Computed values

1. CaCu2Sn2 in Cmcm: DFT (PBEsol) density of states within about 0.2 eV of the Fermi energy 0.344 states/eV per atom, relative energy E_rel (reference: C2/m structure) 46.97 meV atom⁻¹
2. Al₅Pt in #164: rev-vdW-DF2 density of states within about 0.2 eV of the Fermi energy 0.390 states/eV per atom
3. OPt in #186: DFT (PBEsol) density of states within about 0.2 eV of the Fermi energy 0.656 states/eV per atom, mean magnitude of the group velocity on the Fermi surface 4.106 10⁵ m/s, relative energy E_rel (reference: P42/m structure) 369.8 meV atom⁻¹
4. AuGa₆Sr in #123: DFT (PBEsol) density of states within about 0.2 eV of the Fermi energy 0.285 states/eV per atom